DFT results

The band of the rock of CH3 bonded to N (the highest in wavenumber of 3 such; 3 modes per cell) at the reacting site before the step O-Mo(NMe2)3* → O-MoH(NMe2)2* + MeN=CH2 (earlier: Mo(NMe2)4 binds at O-H and loses NMe2 as HNMe2) on OH-terminated α-cristobalite SiO2(101) with 4.9 single Si-OH groups per nm² (cell area 1.6 nm²) was studied in r²SCAN+rVV10 (remark: not checked against measurements), where its IR band intensity per simulation cell (electric field along the surface normal) equals 3.5 km/mol. The band of the antisymmetric C-H stretch of CH3 bonded to N (2 modes per cell) at the reacting site before the step NMe2* → MeN=CH2* + H* (earlier: NMe2 is adsorbed alone) on bare Ru(0001) (1.0 nm² cell) was studied in DFT-PBEsol (remark: not checked against measurements), where its IR band intensity per simulation cell (electric field along the surface normal) equals 0.0 km/mol. Within rev-vdW-DF2, the band of the bend of OH bonded to Ga (the higher in wavenumber of 2 such; one mode per cell) at the reacting site before the step O-ZrCl3* + H2O → O-ZrCl2(OH)* + HCl (earlier: ZrCl4 binds at O-H and loses Cl as HCl) on amorphous InGaZnO4 with 6.9 OH per nm² (1.2 nm² cell) (remark: not checked against measurements; one small patch, and a learned potential made the glass; other bonds also changed, which the equation doesn't show) is found to have an IR band intensity per simulation cell (electric field along the surface normal) of 15 km/mol. The band of the rock of CH3 bonded to N (mixed with the antisymmetric N-C stretch of CH3 bonded to N; the 3rd highest in wavenumber of 3 such; one mode per cell) at the reacting site after the step SiMe3(NMe2) → SiMe3* + NMe2* on clean monoclinic ZrO2(-111) surface (cell area 1.3 nm²) was studied in r²SCAN+rVV10 (remark: not checked against measurements; the product may have lower forms), where its IR band intensity per simulation cell (electric field along the surface normal) equals 1.3 km/mol. Within DFT-PBEsol, the band of the bend of GeH bonded to three Si (4 modes per cell) at the reacting site before the step H* + H* → H2(g) (at two top atoms that face each other across a trough (Ge-H and Ge-H)) on H-covered Si(110) (1.3 nm² cell) (remark: not checked against measurements; rough, from few k-points) is found to have an I_IR per cell (in-plane, x + y) of 970 km/mol. The band of the scissor of NH2 bonded to Al (6 modes per cell) at the reacting site before the step N-H* + MoO2Cl2 → N-MoO2Cl* + HCl on AlN(10-10) passivated with one NH2 group on every outermost Al and one H atom on every outermost N (cell area 0.9 nm²) was studied in DFT-PBEsol (remark: not checked against measurements; rough, from few k-points), where its I_IR per cell (in-plane, x + y) equals 9.9 km/mol. Within r²SCAN+rVV10, the band of the bend of OH bonded to two Hf (the 3rd highest in wavenumber of 6 such; one mode per cell) at the reacting site after the step O-H* + TaCl5 → O-TaCl4* + HCl on hydroxylated m-HfO2(-111) surface (OH coverage: 2.3 nm⁻² terminal, 2.3 nm⁻² bridging) (cell area 1.3 nm²) (remark: not checked against measurements; the product may have lower forms) is found to have an IR band intensity per simulation cell (electric field along the surface normal) of 14 km/mol. Within rev-vdW-DF2, the band of the antisymmetric C-H stretch of CH3 bonded to N (mixed with the C-H stretch of CH3 bonded to N; the 2nd highest in wavenumber of 3 such; 9 modes per cell) at the reacting site after the step Ti(NMe2)4 → Ti(NMe2)3* + NMe2* on bare (111)-oriented Ir (cell area 1.0 nm²) (remark: not checked against measurements; the product may have lower forms) is found to have an IR band intensity per simulation cell (electric field along the surface normal) of 50 km/mol. The band of the Si-N stretch of NH2 bonded to Si (2 modes per cell) at the reacting site after the step N-H* + HfCp(NMe2)3 → N-Hf(C5H5)(NMe2)2* + HNMe2 on β-Si3N4(0001) covered with NH2 (6.0 nm⁻²) and NH (6.0 nm⁻²) (cell area 1.5 nm²) was studied in DFT-PBEsol (remark: not checked against measurements; the product may have lower forms; rough, from few k-points), where its I_IR per cell (in-plane, x + y) equals 230 km/mol. Within rev-vdW-DF2, the band of the symmetric C-H stretch of CH2 bonded to two C (one mode per cell) at the reacting site after the step O-H* + Si(nPr)Cl3 → O-Si(nPr)Cl2* + HCl on hydroxylated α-Al2O3(0001) slab bearing 15.3 bridging OH per square nanometer of surface (cell area 1.4 nm²) (remark: not checked against measurements; the product may have lower forms) is found to have an IR band intensity per simulation cell (electric field along the surface normal) of 1.3 km/mol.